Simulation summary

bulk rutile (P42/mnm) TiO2 | r2SCAN+rVV10 (remark: not checked against measurements) | volume per cation 31.00 Å³